Computed values

Al₇BN₈ (space group Cm, No. 8), interstitial W, alloy with ordered site occupancies by DFT-r2SCAN (remark: this charge state isn't settled) → nearest-neighbour W–B distance, charge state -2 1.89 Å